Simulation summary

At the ωB97M-V/SMD//B3LYP-D4 level, TS1 of aqueous Si-Si oxidation by H₂O₂ in the Si cluster model SiH₂(SiH₃)-SiH₃ (4 further explicit waters, etchant at 1 mol/L, multistep oxidation; at this point: Si-O forms and 2 H transfers) shows a bond order (Wiberg) of the Si–Si linkage to the departing fragment of 0.95, an IAO charge on the central Si atom of 0.17 e and a partial charge on the leaving silicon from intrinsic atomic orbital analysis of 0.49 e.